* LuPdAu3 in #8: HISS (remark: doubtful: it includes the strain energy of another functional's geometry) E_mix (ref. LuPd4 and LuAu4, both I4/m) -35.31 meV atom⁻¹